DFT results

Q: What does r²SCAN+rVV10 give for As2SeS2 in #8?
A: The theoretical E_g (freestanding monolayer) is 2.79 eV.

Q: What does r²SCAN+rVV10 give for MoO3 in #6 (orbitals: Mo O)?
A: The theoretical E_g (freestanding monolayer) is 0.00 eV.

Q: What does r²SCAN+rVV10 give for Ta2S3 in P-31m?
A: The theoretical E_g (freestanding monolayer) is 0.00 eV.

Q: What does vdW-DF3-opt2 give for Mg4O3(OH)2 in #164?
A: The theoretical E_g (freestanding monolayer) is 2.33 eV.

Task: estimate the r²SCAN+rVV10 result for TlTe in #160.
Answer: theoretical E_g (freestanding monolayer) 0.96 eV